First-principles data

With r²SCAN, we obtain for tetragonal ThCr₂Ge₂ (#139) a calculated band gap of 0.00 eV.

With r2SCAN+rVV10, we obtain for As8Se3 (R-3m) a calculated band gap of 0.00 eV.

Calculations on Sr2PtZrO6 (Fm-3m) with HSE06 yield a calculated band gap of 3.58 eV.

Calculations on Hf2Rh5P (Pbam) with HSE06 yield a calculated band gap of 0.00 eV.

With HSE06, we obtain for Rb3AgCd2F9 (P-3m1) a calculated band gap of 1.15 eV.

With HSE06, we obtain for CaLaMgNbO6 (Cm) a calculated band gap of 5.17 eV.

With HSE06, we obtain for La5BiSb4 (R-3m) a calculated band gap of 0.00 eV.

Calculations on trigonal KTl₃Be₂F₈ (#164) with HSE06 yield a calculated band gap of 5.66 eV.

Calculations on cubic Ga₇AlSb₈ (#216) with GW (G0W0 from r2SCAN) yield a calculated band gap of 0.92 eV.

With HSE06, we obtain for KHgMnCl5 (C2/c) a calculated band gap of 3.11 eV.

With r2SCAN+rVV10, we obtain for RbCaScBr6 (P-31c) a calculated band gap of 3.90 eV.

With HSE06, we obtain for LiPdGeO4 (Imma) a calculated band gap of 1.97 eV.

Calculations on rhombohedral SrMg₃Br₈ (#166) with HSE06 yield a calculated band gap of 5.12 eV.

Calculations on tetragonal KNaWO₂F₄ (#129) with r²SCAN yield a calculated band gap of 2.71 eV.

Calculations on trigonal BaZn₃(BO₃)₂F₂ (#147) with r²SCAN yield a calculated band gap of 4.35 eV.

Calculations on triclinic C₉H₁₁Cl₃N₂O₅ (#2) with HSE06 yield a calculated band gap of 3.83 eV.